| Compound | Symmetry | Method | Pb-site bond distance averaged over the first neighbor shell [angstrom] |
|---|---|---|---|
| GePb$_4$C | Cm | r2SCAN | 2.880 |
| Pb3O4 | P21/c | rVV10 | 2.242 |
| HgPb$_3$S$_2$Te$_2$ | Cm | PBEsol | 2.845 |